Computed values

According to HSE06 hybrid DFT, CuSb2As2I [P-1] has a computed band gap of 0.44 eV. According to r2SCAN meta-GGA, orthorhombic ZrTh2O6 [Immm] has a density of 8.96 g/cm³, an energy above competing phases of 91 meV/atom and a cohesive energy of 7.80 eV/atom. At the r2SCAN meta-GGA level, monoclinic RuLu2LiO6 [P21/c] shows a largest atomic moment of 1.55 μB, a magnetisation of 0.00 T and a lead of parallel spins over the best other order of -21 meV per magnetic atom. At the r2SCAN meta-GGA level, orthorhombic Co2MnScGe2 [Pmn21] shows a largest atomic moment of 3.86 μB, a magnetisation of 0.00 T, a size of the spin polarisation at Fermi level of 0.0 % and a lead of parallel spins over the best other order of -9 meV per magnetic atom. At the r2SCAN meta-GGA level, monoclinic PdNi3Cr4As4 [Pm] shows a magnetic moment of 1.03 μB per atom. According to r2SCAN meta-GGA, rhombohedral LaLiSe2 [R-3m] has a formation energy of -1.97 eV per atom. According to r2SCAN+U, cubic WCrF6 [Fm-3m] has a density of 4.66 g/cm³ and an energy above competing phases of 36 meV/atom. At the r2SCAN+U level, monoclinic Co3SrO6 [C2] shows a volume of 11.9 Å³ per atom. According to HSE06 hybrid DFT, orthorhombic S2Br2 [Aea2] has a computed band gap of 3.01 eV. According to DFT (PBE), tetragonal Os4YB4 [P42/n] (ISPIN = 1) has a volume of 12.7 Å³ per atom. According to r2SCAN meta-GGA, hexagonal In2CaAs2 [P63/mmc] has a magnetic moment of 0.00 μB per atom. At the r2SCAN+U+rVV10 level, rhombohedral WVKCl6 [R3] shows a volume of 27.4 Å³ per atom.